Computed values

| compound | space group | case | functional | remark | defect contribution to the mean phonon scattering rate at 2 THz [ns⁻¹] | defect contribution to the mean phonon scattering rate at 3 THz [ns⁻¹] | defect contribution to the mean phonon scattering rate at 4 THz [ns⁻¹] | defect contribution to the mean phonon scattering rate at 6 THz [ns⁻¹] | defect contribution to the mean phonon scattering rate at 8 THz [ns⁻¹] | defect contribution to the mean phonon scattering rate at 12 THz [ns⁻¹] |
|---|---|---|---|---|---|---|---|---|---|---|
| 4H-SiC | P63mc | Al on C's site, 4H polytype, hexagonal (h) C site, charge -1, no free-carrier scattering, 1e20 defects/cm³ | r2SCAN + T-matrix and Boltzmann transport | this method missed its lab check on dopants that give free carriers; the defect's scattering is probably a little low | 0.30 | 1.8 | 7.7 | 300 | 180 | 130 |